{"formula": "ZnSnSiO5", "sg": "C2/c", "xc": "LAK", "electron effective mass m* [m0]": 0.35}
{"formula": "Au3Sr2", "sg": "Cmcm", "xc": "r2SCAN", "enthalpy of formation [eV per atom]": -0.81}
{"formula": "ordered Hf0.25Zr0.75P", "sg": "P3m1", "case": "neutral interstitial P, 32-atom simulation cell, with respect to the elemental phases", "xc": "PET-OMAD-S (machine-learned potential)", "formation enthalpy [eV]": 2.26}
{"formula": "FeSc2S4", "sg": "I41/amd", "case": "neutral missing Sc atom, 28-atom simulation cell, with respect to the elemental phases", "xc": "r2SCAN", "remark": "doubtful: it includes the strain energy of another functional's geometry", "formation enthalpy [eV]": 5.68}
{"formula": "MgS2 (11-20)", "sg": "R-3m", "case": "d_slab = 5.9 Å", "xc": "r²SCAN+D4", "ionization potential (IP) [eV]": 5.00}
{"formula": "C54-titanium disilicide", "xc": "WC", "DOS near EF (about ±0.4 eV) [states/eV per atom]": 0.365}
{"formula": "Sr2LiSiO4F", "sg": "P21/m", "xc": "HSE06", "a-axis lattice constant [Å]": 6.565, "cell length b [Å]": 5.415, "c-axis length [Å]": 6.929}
{"formula": "Co4PdSe8", "sg": "I-4m2", "case": "neutral Se vacancy (4-fold site), 26-atom cell", "xc": "r2SCAN", "DOS near EF (about ±0.4 eV) [states/eV per atom]": 0.553}
{"formula": "Al3PtTaTi", "sg": "Amm2", "xc": "PET-OMAD-S (machine-learned potential)", "bulk modulus B [GPa]": 147}
{"formula": "AlCu6Mg", "sg": "P-6m2", "case": "Hg atom occupying an Al lattice site, 1/6 substitution", "xc": "PBEsol", "DOS near EF (about ±0.4 eV) [states/eV per atom]": 0.300}
{"formula": "SrCa2Te3", "sg": "Immm", "case": "(001) surface, 13.6 Å film", "xc": "r²SCAN+D3(BJ)", "ionization potential (IP) [eV]": 4.59}
{"formula": "Zr6SiSb2 (10-10)", "sg": "P-62m", "case": "d_slab = 6.5 Å", "xc": "PET-MAD-S 1.6 (machine-learned potential)", "E_surf [J/m²]": 1.53}
{"formula": "AuSrP", "sg": "Immm", "xc": "PET-OMat-S (machine-learned potential)", "shear modulus (VRH average) [GPa]": 32.42, "Hill-averaged Young's modulus [GPa]": 83.32, "Poisson's ratio (Voigt–Reuss–Hill average)": 0.285, "aggregate compressional wave velocity VP [km/s]": 3.831, "polycrystalline transverse sound velocity [km/s]": 2.101, "Debye temperature from elastic wave velocities [K]": 242.5}
{"formula": "FeVMn4Ge2N2", "sg": "I422", "xc": "r2SCAN", "remark": "doubtful", "enthalpy of formation [eV per atom]": -0.33}
{"formula": "Sc3Pt2Ga3", "case": "(10-10) film, about 12 Å thick (on the ordered crystal's own axes), with Ni for the outermost Pt", "xc": "PBEsol", "work function [eV]": 3.61}
{"formula": "rock-salt cadmium oxide", "xc": "PBEsol", "DOS near EF (about ±0.2 eV) [states/eV per atom]": 0.250, "avg. Fermi velocity vF [10⁵ m/s]": 2.271}
{"formula": "Na4TlI5", "sg": "Immm", "xc": "HSE06", "a-axis lattice constant [Å]": 4.640, "cell length b [Å]": 6.717, "c-axis length [Å]": 23.50}
{"formula": "SnIn3Zn4Ba2", "sg": "P-4m2", "xc": "r2SCAN", "DOS near EF (about ±0.4 eV) [states/eV per atom]": 0.391}
{"formula": "AgP3O8", "sg": "C2/m", "xc": "r²SCAN+D3(BJ)-ATM", "remark": "doubtful: it relaxed to a cell whose proportions differ from the given one's by over 8%", "direction-averaged hole mass mh (harmonic mean) [m0]": 7.173}
{"formula": "ScPt7", "sg": "Fm-3m", "xc": "r2SCAN", "a-axis lattice constant [Å]": 7.922}
{"formula": "Fe6CoGe", "sg": "C2/m", "xc": "PBEsol+DMFT", "computed band gap Eg [eV]": 0.00}
{"formula": "fcc nickel (111)", "case": "d_slab = 12.0 Å", "xc": "LDA", "net magnetic moment μ [μB/atom]": 0.64}
{"formula": "bcc niobium", "case": "Fe substitutional, 1/32 substitution", "xc": "HSE12s", "DOS near EF (about ±0.4 eV) [states/eV per atom]": 1.142}
{"formula": "YPSe4", "sg": "P-1", "case": "two-dimensional crystal, 1-layer-thick film", "xc": "r²SCAN+D3(BJ)", "direction-averaged hole mass mh (harmonic mean) [m0]": 1.085}
{"formula": "SnAg4Se5", "sg": "I4/m", "case": "neutral Ag on the Sn site, 40-atom host supercell", "xc": "PBEsol", "DOS near EF (about ±0.4 eV) [states/eV per atom]": 0.478}
{"formula": "GaFeV", "case": "film, in (110) orientation,, approximately 10 Å thick, with In on the outermost Ga sites", "xc": "PBEsol", "work function [eV]": 4.43}
{"formula": "Co4B3", "sg": "C2/c", "xc": "PBEsol+DMFT", "long-time d-shell moment in the paramagnet (maximum over sites) [μ_B]": 0.301, "largest instantaneous d-shell magnetic moment [μ_B]": 1.464}
{"formula": "Sn2Ge3Te5", "sg": "Cm", "case": "(010) surface, 6.4 Å film", "xc": "r2SCAN", "ionization potential (IP) [eV]": 4.65}
{"formula": "InZr5 (010)", "sg": "Cmmm", "case": "d_slab = 20.4 Å", "xc": "LDA", "work function [eV]": 4.27}
{"formula": "thorium monoselenide", "case": "film, in (110) orientation,, ≈10-Å-thick layer", "xc": "HSE06", "computed band gap Eg [eV]": 0.00}
{"formula": "Sr2CN2F2", "sg": "P-3m1", "xc": "r²SCAN+D4", "enthalpy of formation [eV per atom]": -2.42}
{"formula": "WC-type ruthenium monoboride", "xc": "SG4", "DOS near EF (about ±0.4 eV) [states/eV per atom]": 0.311}